DFT results

Compound, Space group, Case, Functional, Remark, Result
beta-Ga2O3, C2/m, "S on O's site next to interstitial O, charge 0, on the O site with 3 Ga at 1.84 to 1.94 Å, atom: O with 1 S at 1.55 Å and 2 Ga at 1.97 Å, part of the defect", r2SCAN ΔSCF, such values missed their lab check, O 1s XPS chemical shift vs. the mean of all oxygen sites in the defect-free crystal 0.67 eV; initial-state O 1s binding-energy shift with respect to the O site average in the pristine crystal 0.28 eV; screening contribution to the O 1s binding-energy shift vs. the oxygen site average in the pristine crystal 0.39 eV
clean (001)-oriented Si0.25Ge0.75 surface with a 2×1 surface unit cell, -, "reaction AsH3(g) → AsH2* + H* (dissociative adsorption) at the two atoms of one dimer (bare Si and bare Si), lateral cell area of 2.51 nm²", transition-state theory on r2SCAN+rVV10, this method missed its lab check on barriers; one random arrangement of the alloy, "log10 of the rate in s⁻¹ per unoccupied site for gas-phase reactant at 1 Torr crossing the barrier at 500 °C 4.5; log₁₀ of the first-order rate constant for reaction from the adsorbed state, in s⁻¹, at 300 °C 7.5; log₁₀ of the first-order rate constant for reaction from the adsorbed state, in s⁻¹, at 400 °C 8.2; log₁₀ of the first-order rate constant for reaction from the adsorbed state, in s⁻¹, at 500 °C 8.8"